Calculated properties

[vdW-DF-C09] trigonal TiPt2S2Se4 in P-3m1, No. 164, neutral antisite Se on the S sublattice, 36-atom supercell: density of states within about 0.4 eV of the Fermi energy = 0.288 states/eV per atom
[HSE] La5PtZn4 in P4/mmm: calculated band gap = 0.0 eV